Q: What does RPBE ΔSCF on r2SCAN+rVV10 geometries give for a surface Al atom (bonded to 6 Al, and to Cl of the adsorbate; 0.3 Å above the adsorbate-free surface's top heavy atom) beside the adsorbed product of the step WCl5 → WCl4* + Cl* on bare Al(111) surface (coverage 0.91 per nm²) (remark: its lab check passed, but had no case like this; the product may have lower forms)?
A: The Al 2p3/2 core-level binding energy (CLBE, Fermi-level reference, aligned to one measured peak) is 73.03 eV and the Al 2p3/2 BE shift from the substrate signal is 0.38 eV.

Task: estimate the PBEsol ΔSCF on r2SCAN+rVV10 geometries result for a surface Al atom (bonded to F and 2 O, and to C of the adsorbate; 1.0 Å below the adsorbate-free surface's top heavy atom) beside intact adsorbed MgCp2 on amorphous Al$_2$O$_3$ with 7.2 F atoms/nm² (coverage 0.90 per nm²) (remark: its lab check passed, but had no case like this; one small patch, and a learned potential made the glass; the surface is metastable, as it has a lower form; partly dissociated, with a bond stretched by over 18%; its calibration, in a metal, may not carry over; a bond of the surface opens).
Answer: Al 2p3/2 binding energy (referenced to the vacuum level of the adsorbate-free surface, calibrated to one measured line) 80.78 eV